Calculated properties

Q: What does r2SCAN give for the AgV₅ (001) surface in P4/nmm, tetragonal?
A: The specific surface energy is 1.05 J m-2.

Q: What does r2SCAN+rVV10 give for the (110) surface of VO₂F (vanadium dioxyfluoride) in P2/c, monoclinic?
A: The specific surface energy is 0.23 J m-2.